DFT results

adsorbate-free NiO(100), etch step SF6(g) → 2 F (each on 1 Ni) + SF4 (on 1 Ni), where the SF4 is held only through its F, with no bond from its S to the surface (SF6 breaking its S-F bond), periodic surface cell, 1.38 nm² in area | r²SCAN+rVV10 (remark: a structure isn't fully relaxed; no Hubbard U) | r(F-S) at the TS, bond broken: 1.81 angstrom | lower bound on the magnitude of the transition-state imaginary frequency: 387 cm⁻¹